Simulation summary

Task: estimate the rev-vdW-DF2//PBE0-D3(BJ) result for the gas-phase reaction IrO2 → Ir + O2 (remark: not checked against measurements; spin-orbit coupling is treated only roughly).
Answer: reaction enthalpy at 298 K 539.4 kJ/mol

Q: What does HSE06-D3(BJ)//r²SCAN+rVV10 with a CCSD(T) cluster correction give for the etch step (*O)2SiF2 + H(g) → (*O)SiHF2 + *O• (H• breaking the Si-O back bond, from the Si side; once the site has reacted with 1 HF) on α-cristobalite SiO2(101) with 4.9 F per nm² (1.63 nm² cell) (remark: this method missed its lab check on barriers; semilocal DFT tends to lower or remove radicals' barriers)?
A: The activation barrier (from the adsorbed state) is 2.91 eV, the transition-state energy (relative to the separated reactants) is 2.88 eV, the reverse barrier (from an intermediate) is 0.97 eV and the overall barrier (largest rise from any state to a later one) is 2.98 eV.